Calculated properties

[transition-state theory on rev-vdW-DF2//r2SCAN+rVV10] m-HfO2(-111) surface with mixed hydroxylation, 2.3 bridging and 2.3 terminal OH per nm², reaction CoCp(CO)2 → Co(C5H5)(CO)* + CO (neutral ligand's displacement), 1.31 nm² simulation cell (remark: not checked against measurements; a spin crossing wasn't calculated; its electronic state is in doubt; the barrier may be largely the molecule's release from another site; the products lie above the transition state): log10 of the rate constant in s⁻¹ from the adsorbed state at 300 °C = 1.2, log10 of the rate constant in s⁻¹ from the adsorbed state at 400 °C = 3.1
[rev-vdW-DF2] N2H4 adsorbed on the (0001) surface of ruthenium precovered with 1.3 cod per nm², 1.59 nm² cell, cod: 1,5-cyclooctadiene: adsorbate net charge from Bader charge analysis = 0.12 e, change in surface work function after adsorption = -0.52 eV, highest harmonic vibrational frequency of the adsorbate = 3341 1/cm
[r2SCAN on HSE06 geometries] wurtzite aluminum nitride [P63mc, no. 186], Ti_Al–O_N pair, charge +1, spin 1/2, about Cs symmetry, nucleus: Ti with 3 N at 1.94 to 2.07 Å and 1 O at 2.10 Å, part of the defect and with the most spin: local spin population from Voronoi analysis = 0.870 electrons
[DFT (PBEsol)] diffusion of the interstitial N along the coincidence interface of RuAl(110) with O-terminated α-quartz SiO2(0001), 10:6 coincidence cell, rotation angle 0°, SiO2 strained by 1.1% and -1% (remark: the same calculation in r2SCAN missed its lab check; an idealized interface; not relaxed in its magnetic state; the interface was relaxed in a higher electronic state): E_m along [001] = 1.84 eV, E_m along [1-10] = 1.84 eV, minimum migration barrier over directions, relative to the bulk value = 0.04 eV, migration barrier in the easiest direction minus the bulk's, plus the segregation energy = -1.34 eV